- Zn$_{4}$Ga$_{7}$Al (Amm2): LDA density of states within about 0.4 eV of the Fermi level 0.329 states/eV per atom
- Si$_{2}$GeO$_{6}$ (C2), +1.5% biaxial strain in the (001) plane: rigid-ion Morse (force field) volume 14.1 Å³/atom
- CsRbBi$_{2}$F$_{8}$ (P2/m): PBEsol (remark: without LO-TO splitting) highest zone-center phonon 421 cm-1
- CrMoO$_{6}$ (P4mm): PBE (remark: without LO-TO splitting) highest zone-center phonon 1031 cm-1
- WTiSi$_{2}$ (Pm), -0.8% uniaxial strain along [100]: PBEsol lattice constant a 4.773 Å, lattice constant b 4.002 Å, lattice constant c 11.89 Å, density 8.416 g/cm³, mean distance to the nearest neighbour 2.493 Å, shortest distance from Si to its first shell of neighbours 2.466 Å
- kesterite-type Cu$_{2}$ZnSnSe$_{4}$, +1.2% biaxial strain in the (001) plane: PBE+D3(BJ) energy relative to the unstrained cell 1.371 meV/atom, mean in-plane stress, positive in tension 0.782 GPa
- K4ZnAsP (R3m), -1.5% uniaxial strain along [11-20]: PBEsol volume 34.2 Å³/atom
- Cd$_{2}$SnZnO$_{4}$ (Pmm2), -1.5% uniaxial strain along [001]: PBE+D3(BJ) theoretical band gap 0.91 eV
- ThOs$_{2}$Si$_{2}$ (I4/mmm), +3% uniaxial strain along [001]: r2SCAN theoretical band gap 0.00 eV
- fcc Fe (Fm$\bar{3}$m): PBE+rVV10L density of states within about 0.2 eV of the Fermi level 1.469 states/eV per atom, mean Fermi velocity 3.801 10⁵ m/s, spin polarisation near the Fermi level 12.01 %, shear modulus (Hill average) 147.1 GPa, Young's modulus (Hill average) 359.9 GPa, elastic constant C11 348.4 GPa [expt.: Young's modulus = 120 GPa (austenite (fcc), 1185 K, dynamic technique), C11 = 154 GPa (γ (fcc), single crystal, 1428 K, adiabatic, approximate); Fe (bcc, Im-3m): shear modulus = 81.6 GPa]
- TiHfSe$_{4}$ (P$\bar{6}$m2): PBE+D3(BJ) volume 22.7 Å³/atom
- ScAlNb2O8 (C222), +3.6% biaxial strain in the (010) plane: r2SCAN (remark: doubtful) electron effective mass 0.54 m_e
- TaN (P63/mmc), -1.5% biaxial strain in the (11-20) plane, other dimensions held: PBEsol density of states within about 0.2 eV of the Fermi level 0.164 states/eV per atom, mean Fermi velocity 4.428 10⁵ m/s
- GaIn$_{4}$P$_{5}$ (Imm2), at 0.5 GPa: PBEsol theoretical band gap 0.72 eV [expt.: Ga0.2In0.8P (alloy, F-43m) at ambient pressure: band gap = 1.54 eV (single crystal, 300 K, direct, absorption)]
- 1T-PtSe$_{2}$, -1% biaxial strain in the (0001) plane: PBE+D3(BJ) lowest optical phonon at the zone centre (negative if imaginary) 162.6 cm⁻¹
- SCl (Aea2): rev-vdW-DF2 (remark: doubtful) hole mass (harmonic mean over directions) 2.496 m_e
- SnSi$_{2}$O$_{6}$ (C222), +1.5% biaxial strain in the (001) plane: PBE+D3(BJ) theoretical band gap 3.41 eV
- MgZnO2 (P-4m2), -1.2% biaxial strain in the (100) plane: PBE lowest optical phonon at the zone centre (negative if imaginary) 179.3 cm⁻¹
- TaNbN$_{2}$ (P$\bar{6}$m2), +4.5% uniaxial strain along [11-20]: PET-OMat-S (machine-learned potential) energy relative to the unstrained cell 33.79 meV/atom, uniaxial stress, positive in tension 21.31 GPa
- 15R-ZnS: PBE energy relative to the P63mc structure -0.31 meV/atom
- VTiCN (P4/mmm), +2% uniaxial strain along [001], other dimensions held: PBEsol density of states within about 0.2 eV of the Fermi level 0.550 states/eV per atom, mean Fermi velocity 4.792 10⁵ m/s, uniaxial stress, positive in tension 12.06 GPa
- Ga2ScAlO6 (P1), +1.5% biaxial strain in the (100) plane, other dimensions held: PBEsol (remark: doubtful) hole mass (harmonic mean over directions) 3.437 m_e
- IrAl$_{3}$ (Pm$\bar{3}$m): PET-OMAD-S (machine-learned potential) formation energy -0.46 eV/atom
- L10 NiCu, +3% biaxial strain in the (100) plane: LDA volume 10.9 Å³/atom